Task: estimate the DFT-PBEsol result for Ta diffusion along the coincidence interface of Mo(001) with TiN(001) (8:9 coincidence cell, rotation angle 45°, TiN strained by -0.7% and -0.7%) (remark: the same calculation in r2SCAN missed its lab check; an idealized interface; may depend on the cell's width).
Answer: Em of the Ta interstitial/interstitialcy along [010] 1.87 eV and Em of the Ta interstitial/interstitialcy along [-100] 1.87 eV

Task: estimate the DFT (r2SCAN) result for Ta diffusion along the Σ9 (114)[1-10] symmetric tilt grain boundary in bcc Mo (remark: this method missed its lab check; may depend on the cell's width).
Answer: Em of the Ta interstitial/interstitialcy along [1-10] 1.94 eV

Q: What does RPBE give for Ta migration along the hcp Ru (11-23)[1-100] symmetric tilt GB (remark: the same calculation in r2SCAN missed its lab check; may depend on the cell's width)?
A: The Em of the Ta interstitial/interstitialcy along [1-100] is 1.49 eV and the Em of the Ta interstitial/interstitialcy along [11-2-2] is 1.49 eV.